PET-OMat-S (machine-learned potential) run on CaZn9Co2 (P6/mmm) (remark: doubtful: it relaxed to a cell whose proportions differ from the given one's by over 8%) finished: lowest optical phonon at the zone centre (negative if imaginary) = 27.24 cm⁻¹
DFT (PBE) run on ordered GaP0.5As0.5 (No. 160), on the lattice of In2PAs finished: lowest optical phonon at the zone centre (negative if imaginary) = 73.28 cm⁻¹
vdW-DF2 run on ordered W0.5Mo0.5O3 (No. 99) finished: lowest optical phonon at the zone centre (negative if imaginary) = -150.9 cm⁻¹
DFT (PBEsol) run on Mo1 S1 Se1, two-dimensional (2D) nanosheet finished: lowest optical phonon at the zone centre (negative if imaginary) = 122.8 cm⁻¹